Calculated properties

## CoSi [P2₁3], one H atom captured by the Si monovacancy
PBEsol on rescaled r2SCAN geometries results
remark: not checked against measurements
log10 of the vacancy concentration per host atom required to trap 50% of the H at 100 °C: -18.7
log10 of the vacancy concentration per host atom required to trap 50% of the H at 400 °C: -10.5
log10 of the vacancy concentration per host atom required to trap 50% of the H at 800 °C: -6.7